perovskite-type SrTiO3 in which barium replaces 3 of the strontium atoms in 4 formula units, lowest arrangement found, (111) film at -2% biaxial strain, space group Pm, pseudocubic axes a ≤ b ≤ c
functional: PBEsol
remark: not checked against measurements; functionals disagree on how polar it is; for one orientation of the dopants; the cell is polar, so this may be a frozen ferroelectric's response; omits the quantum motion that keeps real SrTiO3 non-polar; includes local shifts around the defects
formal-charge ionic polarization: 16.8 μC/cm2

an isolated pair of neutral He and Tc atoms, lowest electronic state found, positive if the Tc end is positive
functional: scalar-relativistic r2SCAN
dipole moment function μ(R) at R = 0.7 Å: 1.13 D
dipole moment function μ(R) at R = 0.8 Å: 1.12 D
dipole moment function μ(R) at R = 0.9 Å: 1.07 D
dipole moment function μ(R) at R = 1 Å: 1.00 D
dipole moment function μ(R) at R = 1.1 Å: 0.91 D
dipole moment function μ(R) at R = 1.2 Å: 0.81 D

gaseous CF2=CFCH=CH2⁺, doublet, cation of: 1,1,2-trifluoro-1,3-butadiene
functional: ωB97X-D3(BJ)
Hirshfeld ρs(CH2 group): 0.35
Hirshfeld ρs(CH group): 0.02
lowest Hirshfeld spin population on one C atom that bears no H: 0.17
highest Hirshfeld spin population on one C atom that bears no H: 0.27
min. Hirshfeld spin on one F atom: 0.04
maximum Hirshfeld spin population on a single F atom: 0.07

aqueous [MoOF3(OH)(H2O)]⁻, octahedral, doublet
functional: ωB97M-V/SMD//B3LYP-D4 with 12 explicit outer waters
combined IAO charge of all outer-sphere H2O molecules: -0.15 e

the gas-phase reaction Al(CH3CH(CH3)O)(C2H5)2 → Al(CH3CH(CH3)O)(C2H5) + C2H5
functional: a collision-limit estimate on ωB97M-V//PBE0-D3(BJ) with Lindemann falloff
remark: not checked against measurements
log10 of the upper-bound rate coefficient in s⁻¹ (300 °C, 100 Pa N2 buffer gas): -9.7

diamond cubic Si (Fd-3m), B on Si's site next to a vacancy of Si, charge 0, Cs symmetry, local vibrational mode: the 2nd highest of 2
functional: r2SCAN
mode kinetic energy fraction on the defect B: 0.78
largest single-atom fractional contribution to the mode kinetic energy among the 3 Si neighbors 2.03 Å away from the B of the defect: 0.14
fraction of the mode's kinetic energy on a Si atom 2.03 Å from the defect's B atom (2nd largest fraction among 3 such atoms): 0.04
mode KE fraction on one Si at 2.03 Å from defect B (3rd highest of 3 values): 0.03
displacement angle θ relative to ⟨111⟩ (defect B): 19 degrees

self-trapped holes (a peroxide at charge +2) in amorphous In-Ga-Zn oxide (In:Ga:Zn = 1:1:4), Fermi level at the conduction band minimum, against the perfect film
functional: HSE06
remark: a learned potential made the glass; not checked against measurements, and a related check on crystals missed
standard deviation over sites at the top of the valence band of the formation energy (charge +2): 0.49 eV

dissociation of adsorbed SiCl3CH2CHCH2 into adsorbed CH2CHCH2 and SiCl3 on the Si-terminated NiSi2(111) surface
functional: rev-vdW-DF2
remark: not checked against measurements
surface reaction energy ΔE, each adsorbate in its own cell: -0.39 eV

amorphous InGaZnO4 quenched at 270 K/ps, O atom (neighbours Ga at 1.83 Å (which has 4 O), Ga at 1.87 Å (4 O), In at 2.16 Å (5 O); 2.41 Å from the defect) at an O vacancy (charge +2; the missing O was bonded to 3 In and 1 Ga; nearest metals In at 2.2 Å, In at 2.3 Å, Ga at 2.3 Å, In at 2.7 Å and In at 3.4 Å)
functional: r2SCAN
remark: not checked against measurements; a learned potential made the glass; the structure isn't a minimum in HSE06; without the cell's charged background, about 0.2 eV higher per unit of positive charge; with the core hole its sign may differ
O 1s binding energy shift in the initial-state approximation, relative to the O mean in the pristine film: 1.21 eV
initial-state oxygen 1s core-electron binding energy minus that of the same atom without the defect: 0.86 eV

β-Si3N4 (0001) facet functionalized with NH2 at 6.0/nm² and NH at 6.0/nm², N atom (in Cl2H2NSi; bonded to 2 H and Si; donating an H bond to N) of the adsorbed product of the step N-SiCl3* + NH3 → N-SiCl2(NH2)* + HCl (earlier: SiCl4 binds at N-H and loses Cl as HCl), 0.67 nm⁻² coverage
functional: HSE06 ΔSCF on r2SCAN+rVV10 geometries
remark: its lab check passed, but had no case like this; the product may have lower forms
nitrogen 1s ionisation energy referred to the adsorbate-free surface's vacuum level after calibration against a single measured line: 402.64 eV
N 1s binding energy shift relative to the substrate peak: 2.20 eV

polar orthorhombic (Pca21) Hf0.5Zr0.5O2 with Ce on 6.25% of the cation sites, stress-free, one quasi-random Hf15Zr15Ce2O64 cell, single domain, axis 1 the long one and 3 along the polarization as counted from fluorite
functional: HSE06
remark: not checked against measurements
elastic tensor component C11: 353 GPa
elastic tensor component C22: 406 GPa
elastic tensor component C33: 399 GPa
elastic tensor component C23: 134 GPa
elastic tensor component C13: 105 GPa
elastic tensor component C12: 139 GPa

O-covered Ir(111) (0.25 ML, fcc sites, 2×2), Si atom (in C6H19N3Si; bonded to 3 N, and to O of the surface) of reacted SiH(NMe2)3 (rearranged), 0.98 nm⁻² coverage
functional: RPBE ΔSCF on r2SCAN+rVV10 geometries
remark: its lab check passed, but had no case like this; other products may be lower; the hole is probably overscreened in this small cell
Fermi-referenced Si 2p3/2 XPS binding energy calibrated to a single measured peak: 101.94 eV

NH3 adsorbed on Ni/Si-terminated NiSi(010) (axes b < a < c)
functional: rev-vdW-DF2
remark: this method missed its lab check on binding energies
Gibbs free energy change on adsorption (harmonic) at 200 °C and 10 Pa: 0.08 eV
Gibbs free energy change on adsorption (harmonic) at 300 °C and 10 Pa: 0.31 eV
Gibbs free energy change on adsorption (harmonic) at 400 °C and 10 Pa: 0.54 eV

the reaction O3* → O2* + O* on Ru(0001) precovered with 1.3 (EtCp) per nm², 1.59 nm² cell
functional: harmonic transition-state theory on rev-vdW-DF2
remark: this method missed its lab check on clean surfaces' barriers; an adsorbed state may be short-lived; only a state on top of the layer, and a chemisorbed one may have been missed; no saddle, as the path falls straight to the products; may be too fast, as any rise to the separated fragments isn't counted; a reactant or product has no intact minimum; further bonds break past the saddle
log10 of the reverse rate coefficient in s⁻¹ per surface site at 300 °C, for unit coverages of the reacting species: 2.6

amorphous HfO2 with 6.7 OH/nm², reaction [C2H5O]* + Hf(NMe2)4 → NMe2* + [C2H5O]Hf(NMe2)3 (Hf(NMe2)4 = tetrakis(dimethylamido)hafnium) at a full inhibitor layer of ethanol (bound by EtOH + OH* → C2H5O* + H2O; 5.9 per nm²), supercell area 1.19 nm², p_gas = 10 Pa
functional: transition-state theory on optB88-vdW//r2SCAN+rVV10
remark: not checked against measurements; from a constrained structure, not a true saddle; one patch of a glass that a learned potential made; with estimated vibrations
log10 of the net rate per site in s⁻¹ at 150 °C, for this reaction in the absence of competing ones: -27.6
log10 of the net rate per site in s⁻¹ at 250 °C, for this reaction in the absence of competing ones: -23.8
log10 of the net rate per site in s⁻¹ at 350 °C, for this reaction in the absence of competing ones: -21.2

the gas-phase dissociative ionization e⁻ + MnI(CO)3 → Mn(CO)3 + I⁺ + 2 e⁻
functional: r2SCAN-D4//ωB97X-D3(BJ)
remark: not checked against measurements; includes a large, rough spin-orbit shift; a ground state's spin is unsure
thermochemical threshold at 0 K: 13.48 eV

reaction SiH3CH2CHCH2* → CH2CHCH2* + SiH3* on Si-terminated IrSi(011) (axes b < a < c)
functional: rev-vdW-DF2
remark: not checked against measurements; a pose with a barely broken bond is lower
surface reaction energy ΔE, each adsorbate in its own cell: -1.39 eV

monoclinic Ga2O3, substitutional W impurity at the Ga site, charge +2, spin 1/2, on the Ga site with 6 O at a mean 2.00 Å, about Cs symmetry, nucleus: O with 2 Ga at 1.89 to 2.04 Å and 1 W at 1.93 Å, 1.93 Å from the atom with the most spin, mean of 2 alike
functional: r2SCAN on HSE06 geometries
remark: the sign means little, as η is near 1
oxygen-17 quadrupole coupling constant (QCC): 2.25 MHz

bimolecular gas-phase exchange MoO2Cl2 + Si2H6 → MoH(O)2Cl + SiH3SiH2Cl
functional: transition-state theory with Eckart tunneling on ωB97M-V//ωB97X-D3(BJ)
remark: not checked against measurements
log10 k at 100 °C (high-pressure limit, k in cm³ molecule⁻¹ s⁻¹): -29.7
log10 k at 200 °C (high-pressure limit, k in cm³ molecule⁻¹ s⁻¹): -26.5
log10 k at 300 °C (high-pressure limit, k in cm³ molecule⁻¹ s⁻¹): -24.3
log10 k at 400 °C (high-pressure limit, k in cm³ molecule⁻¹ s⁻¹): -22.8

gaseous AsN, name: arsenic mononitride
functional: r2SCAN-D4//ωB97X-D3(BJ)
ionization energy (adiabatic): 11.28 eV

Co(CH2CHCH2)(CO)3_ads on cobalt (0001)
functional: rev-vdW-DF2
remark: this method missed its lab check on binding energies
Gibbs free energy change on adsorption (harmonic) at 200 °C and 10 Pa: -1.13 eV
Gibbs free energy change on adsorption (harmonic) at 300 °C and 10 Pa: -0.83 eV
Gibbs free energy change on adsorption (harmonic) at 400 °C and 10 Pa: -0.53 eV

the reaction Ta(NH2)Cl3* → Ta(NH)Cl3* + H* on N-terminated ε-TaN(10-11)
functional: r2SCAN+rVV10//rev-vdW-DF2
remark: this method puts whole depositions too far uphill
surface reaction energy ΔE, each adsorbate in its own cell: -1.12 eV

bare Cu(111), surface Cu atom (bonded to 9 Cu, and to F of the adsorbate; 0.1 Å above the adsorbate-free surface's top heavy atom) beside intact adsorbed AlMe2F, coverage 1.14 per nm²
functional: PBEsol ΔSCF on r2SCAN+rVV10 geometries
remark: its lab check passed, but had no case like this
Fermi-referenced Cu 2p3/2 XPS binding energy calibrated to a single measured peak: 932.47 eV
Cu 2p3/2 binding energy shift relative to the substrate peak: -0.34 eV

OH on W(110), slab cell with a surface area of 1.14 nm²
functional: rev-vdW-DF2
mean reaction energy per adsorbate for forming the adlayer from H2O(g) and H2(g), at 0.9 nm⁻²: -1.31 eV
mean reaction energy per adsorbate for forming the adlayer from H2O(g) and H2(g), at 3.5 nm⁻²: -1.31 eV
mean reaction energy per adsorbate for forming the adlayer from H2O(g) and H2(g), at 5.3 nm⁻²: -1.32 eV
mean reaction energy per adsorbate for forming the adlayer from H2O(g) and H2(g), at 7.0 nm⁻²: -1.32 eV
mean reaction energy per adsorbate for forming the adlayer from H2O(g) and H2(g), at 8.8 nm⁻²: -1.29 eV
mean reaction energy per adsorbate for forming the adlayer from H2O(g) and H2(g), at 10.5 nm⁻²: -1.28 eV